At the r²SCAN level, the LaAu<sub>2</sub>Si<sub>2</sub> (101) surface [I4/mmm, no. 139] (outermost layer a half-occupied layer of La, subsurface Au) shows an outer atoms move out from slab middle (La) of -0.23 Å.